{"compound": "WCrO6", "space_group": "Pm", "method": "PBE+D3(BJ)", "lowest optical phonon at the zone centre (negative if imaginary) [cm⁻¹]": 49.85}
{"compound": "heazlewoodite-type Ni3Se2", "system": "-1.5% biaxial strain in the (0001) plane, other dimensions held", "method": "CHGNet 0.3.0 (machine-learned potential)", "lowest optical phonon at the zone centre (negative if imaginary) [cm⁻¹]": 98.63}
{"compound": "In2 S1 Se1", "space_group": "R3m, #160", "system": "-0.75% biaxial strain in the (0001) plane", "method": "optB88-vdW", "lowest optical phonon at the zone centre (negative if imaginary) [cm⁻¹]": 40.96}
{"compound": "C6 Si5 Zr1", "space_group": "P3m1, #156", "method": "GFN1-xTB (tight binding)", "lowest optical phonon at the zone centre (negative if imaginary) [cm⁻¹]": 41.20}